1. Li$_{2}$AlGaI$_{8}$ (I$\bar{4}$2m, tetragonal): r2SCAN+D3(BJ) (remark: doubtful: it includes the strain energy of another functional's geometry) formation energy -0.9 eV per atom
2. Na$_{6}$MnCl$_{8}$ (Fm$\bar{3}$m, cubic): r2SCAN net magnetic moment 0.3 μB per atom
3. Al$_{6}$Te$_{3}$Se$_{2}$S, nanosheet: r2SCAN (remark: doubtful: the cell and its end members may not have kept one structure) energy of mixing from Al2TeSe and Al2TeS as such sheets -2.163 meV/atom
4. Mo$_{3}$Ir (Pm$\bar{3}$n, cubic), platinum at the iridium position (PtIr), doped with 25% platinum: rSCAN density of states within about 0.4 eV of the Fermi level 1.050 states/eV per atom
5. TiAl (P-6m2), Si substituting for Al, 1 in 18: r2SCAN substitution energy -0.4 eV
6. (100) MnP-type nickel monosilicide surface (Pnma, orthorhombic), 12.8 Å thin film: PBEsol mean distance to the nearest neighbour 2.263 Å, distance between the film's outermost nuclei 11.81 Å, shortest distance between two atoms 2.221 Å
7. zirconium disilicide (ZrSi$_{2}$) (C2/c, monoclinic): r2SCAN density of states within about 0.4 eV of the Fermi level 0.227 states/eV per atom
8. (010) Pt$_{2}$AuAg surface (C2/m, monoclinic), 7.0 Å thin film: WC (remark: doubtful: it includes the strain energy of another functional's geometry) surface energy 2.0 J/m²
9. NbH (I4/mmm), (001) surface, 5.9 Å film: PBEsol density of states within about 0.2 eV of the Fermi level 0.993 states/eV per atom
10. (100) RuNiGe$_{2}$ surface (Pmn2$_{1}$, orthorhombic), 6.3 Å thin film: PBEsol work function 4.6 eV
11. NbMoS$_{2}$Se$_{2}$ (Pm, monoclinic), nanosheet, 2-layer-thick film: LDA work function 5.9 eV
12. Hf$_{4}$CN$_{3}$ (R$\bar{3}$m, rhombohedral): r2SCAN+rVV10 density of states within about 0.4 eV of the Fermi level 0.230 states/eV per atom
13. Mg3ZnO4 (P-43m): PBEsol shear modulus (Hill average) 44.07 GPa, Young's modulus (Hill average) 118.3 GPa, energy of mixing from ZnO and MgO in the F-43m structure -9.494 meV/atom
14. chromium nitride (CrN) (P$\bar{6}$m2, hexagonal), (11$\bar{2}$0) surface, 6.7 Å thin film: SevenNet-0 (machine-learned potential) surface energy 1.6 J/m²
15. PdNi, (100)-cut slab, ~13 Å slab cut parallel to {111} of the cubic parent structure, with Pt occupying the outermost Pd sites: vdW-DF-C09 net magnetic moment 0.5 μB per atom
16. Ga4AlAs4Sb (Cm): MACE-MPA-0 (machine-learned potential) (remark: without LO-TO splitting) highest zone-center phonon frequency 329 cm⁻¹